Calculations on Mo2W2RuTa (space group I4/mmm) with HSE06 yield a density of states N(E) averaged over approximately EF ± 0.4 eV of 0.712 states/eV per atom.
Calculations on Be2Cd3Se2Te3 (space group R3m) with PET-OMat-S (machine-learned potential) yield a K0 of 44 GPa.
With PBEsol, we obtain for Bi3La4Te (space group P2/c) (+0.5% biaxial strain parallel to (100)) a density of states N(E) averaged over approximately EF ± 0.4 eV of 0.366 states/eV per atom, a strain energy per atom of 0.390 meV/atom and a mean in-plane normal stress in the tension-positive convention of 0.356 GPa.
With PBEsol, we obtain for VLi3SSe3 (space group R3m) (remark: without LO-TO splitting) a highest phonon wavenumber at q = 0 (without LO–TO splitting) of 502 cm-1.
Calculations on GeSiO4 (space group P-42_1m) (-0.8% biaxial strain parallel to (001)) with PBEsol yield a mh* (harmonic average over directions) of 1.252 m_e, a strain energy per atom of 1.748 meV/atom and a mean in-plane normal stress in the tension-positive convention of -3.761 GPa.
With HSE06, we obtain for GaTlCa2N2 (space group P4mm) (remark: doubtful: it includes the strain energy of another functional's geometry) a ΔEf of -0.53 eV/atom.
With BEEF-vdW, we obtain for NpRh2Ge2 (space group I4/mmm) (+4.5% uniaxial strain along [001], other dimensions held) (remark: doubtful: the cell isn't fully relaxed) a net spin moment of 0.90 μ_B/atom.
Calculations on Al3Ga2BAs6 (space group Cm) (+2.4% biaxial strain parallel to (010)) with PBEsol yield a computed energy band gap of 0.31 eV.
With r2SCAN, we obtain for a sheet of MgCl2 (-0.5% biaxial strain in its plane) an EA of 1.53 eV.
With LDA, we obtain for Al3CrTi2Sc2 (space group I-4m2) a density of states N(E) averaged over approximately EF ± 0.2 eV of 0.611 states/eV per atom.
Calculations on GaTiBr6 (space group R-3) with SevenNet-l3i5 (machine-learned potential) yield a mean atomic volume of 28.4 Å3/atom.
Calculations on CaCoRuGe2 (space group F222) (I-4m2 order) with r2SCAN yield a mean atomic volume of 17.1 Å3/atom.
Calculations on Ti5ZrHfSc (space group Amm2) with mBEEF yield a density of states N(E) averaged over approximately EF ± 0.2 eV of 0.801 states/eV per atom.
Calculations on Au3Pt2 (space group R-3m) (external pressure of 2 GPa) with EAM (force field) yield a mean atomic volume of 17.2 Å3/atom.
With PBEsol, we obtain for Ni8CoFe3 (space group Cmmm) (+1% biaxial strain parallel to (001)) a maximum first-shell bond length around iron of 2.488 angstrom and an ε⊥ (normal to the (001) plane) of -1.112 %.
With rVV10, we obtain for GeSnSSe (space group Pmm2) (remark: doubtful) a mh* (harmonic average over directions) of 0.167 m_e.